Calculated properties

WMoS2Te2 (Cm) by r2SCAN+D3(BJ) → a 14.00 Å, lattice parameter b 3.361 Å, unit-cell edge length c 5.777 Å, theoretical density 7.472 g/cm3, mean distance to the closest neighbouring atom 2.502 Å, lattice parameter β (conventional cell) 101.5 degrees
YGa3O6 (R3) by SevenNet-0 (machine-learned potential) → volume 11 Å³/atom